non-crystalline SrTiO3, reaction Sr-O + H2O → Sr-OH + H-O of one molecule with one Sr-O bond, one reaction site selected for a low transition state, bond length 2.76 Å, 7 O on the attacked Sr, 2 Ti and 2 Sr on the leaving O, angles to that bond at O of 93°, 95° and 135°; r2SCAN+rVV10 (remark: a learned potential made the glass; other bonds change too; the attacked bond doesn't fully break); zero-point vibrational energy (ZPVE) correction to the saddle-point energy relative to the free molecule and the gas-free glass -0.02 eV; ΔZPE of reaction (vs. free molecule + bare glass) 0.08 eV
Mo(CH2CHCH2)(ads) → Mo(CH2CHCH)(ads) + H(ads) on the Mo(110) surface; RPBE//rev-vdW-DF2 (remark: this method puts whole depositions too far uphill); reaction energy with each species adsorbed separately -0.24 eV
H-terminated Si(001)-(2×1), reaction GeCl4(g) + H* → GeCl3* + HCl(g) (exchange with a surface group; the two bonds swap partners) at a surface Si atom, lateral cell area of 2.36 nm²; transition-state theory on ωB97M-V//r2SCAN+rVV10 with a CCSD(T) cluster correction (remark: not checked against measurements); log10 of the rate constant in s⁻¹ from the adsorbed state at 800 °C 4.7; log10 of the rate constant in s⁻¹ from the adsorbed state at 1000 °C 6.1
amorphous SiO2 surface model (OH coverage = 4.1 nm⁻²), band of the O-H stretch of OH bonded to Si (2 modes per cell) at the reacting site before the step O-H* + SiPh(OMe)3 → O-SiPh(OMe)2* + MeOH, A_cell = 1.5 nm²; rev-vdW-DF2 (remark: one small patch, and a learned potential made the glass); mean length of the bonds involved in the stretch 0.970 Å